DFT-HSE06 gives a defect pair of oxygen-site fluorine and hafnium-site lanthanum in ferroelectric orthorhombic HfO₂ (charge -1, spin 1/2, on the O site with 3 Hf at a mean 2.10 Å, about C1 symmetry, nucleus: Hf with 7 O at 2.03 to 2.26 Å, 5.74 Å from the atom with the most spin) (remark: hardly checked against measurements for such a metal; this charge is never the stable one; the electron may be partly the host's own; the orbital term is left out, and may be large; the isotropic part lacks core polarization) a principal component of A(¹⁷⁷Hf) with the smallest absolute value of 14.7 MHz, a ¹⁷⁷Hf HFC principal value Aii (second largest in magnitude) of 15.1 MHz and a largest-magnitude principal value of the ¹⁷⁷Hf hyperfine tensor of 16.2 MHz.